{"formula": "β-silicon nitride", "case": "substitutional O impurity at the N site, on N bonded to 3 Si at 1.73 Å on average, magnetization 0 μB per cell at charge +1 and 1 μB per cell at charge 0", "xc": "HSE06", "remark": "one charge is never the lowest (negative U); one vibration describes it poorly; such values missed their lab check", "Huang Rhys factor (charge +1, from the geometry of charge 0)": 44, "effective phonon energy (charge +1, along the +1/0 configuration coordinate) [meV]": 59, "effective phonon energy (charge 0, along the +1/0 configuration coordinate) [meV]": 40, "emission width at 0 K (hole capture at charge 0) [eV]": 0.55}
{"formula": "α-quartz silica", "case": "complex of an O-site vacancy and a substitutional B impurity at the Si site, spin-polarized, total moment 0 μB at charge state +1 and 1 μB at charge state 0, not the lowest-energy structure but a metastable one at charge state 0", "xc": "HISS", "remark": "one vibration describes it poorly; from an extrapolated curve; such values missed their lab check", "Huang Rhys factor (charge 0, from the geometry of charge +1)": 210}
{"formula": "monoclinic hafnium oxide", "sg": "P2₁/c, #14", "case": "complex of a H interstitial defect and a substitutional Sc impurity at the Hf site, spin state with total moment 1 μB for defect charge -1 and 0 μB for defect charge -2", "xc": "r2SCAN", "remark": "one charge is never the lowest (negative U); the pair isn't bound at some charges; one vibration describes it poorly; from an extrapolated curve; such values missed their lab check", "Huang Rhys factor (charge -2, from the geometry of charge -1)": 57}
{"formula": "InGaZnO4", "sg": "P2/m", "case": "Se on O's site, with its cations ordered, on the O site with 1 Ga + 3 In neighbours at a mean 2.15 Å, net spin 1 μB at charge +3 and 0 μB at charge +2, in a metastable form at charge +2", "xc": "HSE06", "remark": "it has rearranged away from the named sites; one charge is never the lowest (negative U); an unsure charge correction; one vibration describes it poorly; such values missed their lab check", "Huang Rhys factor (charge +3, from the geometry of charge +2)": 50, "effective phonon energy (charge +3, along the +3/+2 configuration coordinate) [meV]": 15, "Huang Rhys factor (charge +2, from the geometry of charge +3)": 91, "effective phonon energy (charge +2, along the +3/+2 configuration coordinate) [meV]": 17, "emission width at 0 K (electron capture at charge +3) [eV]": 0.42}
{"formula": "diamond cubic Si", "sg": "Fd-3m", "case": "interstitial Cd, net spin 1 μB at charge +1 and 0 μB at charge 0, in a metastable form at charge +1", "xc": "HSE06", "remark": "one charge is never the lowest (negative U); one vibration describes it poorly; such values missed their lab check", "Huang Rhys factor (charge +1, from the geometry of charge 0)": 17, "effective phonon energy (charge +1, along the +1/0 configuration coordinate) [meV]": 9, "Huang Rhys factor (charge 0, from the geometry of charge +1)": 50, "effective phonon energy (charge 0, along the +1/0 configuration coordinate) [meV]": 11, "emission width at 0 K (electron capture at charge +1) [eV]": 0.08}